DFT results

Formula	Space group	Case	Theory	Remark	Result	measured
barium copper niobium oxide (Ba₂CuNb₃O₁₀)	#123	-	r2SCAN	-	formation energy per atom -2.83 eV/atom	-
Ca₂GeS₄Sr	#156	-	r2SCAN	-	hydrogenic donor ionization energy E_D 27.5 meV; donor Bohr radius 21.0 Å; static permittivity ε_s in the screened Coulomb potential of a point charge 12.4	-
CdFH₂InO₃	#8	-	r2SCAN+rVV10	-	formation energy per atom -1.57 eV/atom	-
Ti2Fe3Al	P63/mmc	-	r2SCAN	-	bulk modulus 140 GPa	-
chromium vanadium sulfide (CrVS₃)	#11	(10-1) surface plane	r2SCAN	-	surface energy 0.36 J/m2	-
lanthanum gallium telluride (La₆GaTe₅)	#164	(01-14) surface plane	RPBE	-	adsorption energy of atomic hydrogen at the GGA-RPBE level -0.57 eV	-
Ti5Pt2C4	R-3m	-	r2SCAN	-	shear elastic modulus 124 GPa; Young's modulus (Y) 315 GPa	-
FeTi2VO6	P1	-	r2SCAN+U	-	shear elastic modulus 80 GPa; Young's modulus (Y) 211 GPa	-
aluminum vanadium oxide (Al₃VO₆)	#5	(101) surface plane	r2SCAN+U	-	surface energy 1.73 J/m2	-
intermetallic ScNbBi₂	#164	-	r2SCAN+rVV10	-	shear elastic modulus 38 GPa; Young's modulus (Y) 98 GPa	-
calcium lead magnesium telluride (CaPbMgTe₃)	#156	-	r2SCAN	-	formation energy per atom -1.11 eV/atom	-
NbO₄Sb	#52	-	r2SCAN	-	crystal density 5.58 g/cm³; energy relative to the most stable decomposition products -30 meV atom⁻¹; atomization energy per atom 5.69 eV/atom	NbO4Sb (stibiocolumbite, Pna21): density 5.728 g/cm³ (calculated from X-ray cell)
L21 AlPd₂Ti	-	-	r2SCAN, harmonic	-	min. optical phonon freq. at Γ (DFT-r2SCAN, neg. if imag.) 71 cm-1; ω_max(Γ) (r2SCAN, no LO-TO splitting) 272 cm-1; lowest cell-doubling phonon frequency (r2SCAN, negative if imaginary) 43 cm-1; frequency of the most unstable phonon mode from r2SCAN (negative, or 0 if all modes are stable) -29 cm-1; maximum phonon frequency (r2SCAN) 309 cm-1	-
chromium tin fluoride (Cr₂SnF₇)	#3	-	r2SCAN	the magnetic order is undecided	magnetic moment 0.62 μB per atom	-
(110)-oriented intermetallic MnAuHg surface	#99	slab: large	RPBE	-	adsorption energy of atomic oxygen at the GGA-RPBE level -0.15 eV	-
Bi₂O₆Sb	#15	start: r²SCAN	GW (G0W0@r2SCAN)	-	computed band gap 3.13 eV	-